Calculated properties

Compound	Symmetry	Case	Functional	low-frequency dielectric constant
SrCa3S4	P4/mmm	+1.5% uniaxial strain along [110]	r2SCAN+D3(BJ)	11.3
SrLaKSSe2	Cmcm	-	DFT-PBEsol	6.7